[sX-LDA] Ga2SSeTe (space group Cc), (010) surface, 13.7 Å film: computed band gap = 1.35 eV
[SCAN] Sc4BiTe2Se (space group I4/mmm): computed band gap = 0.00 eV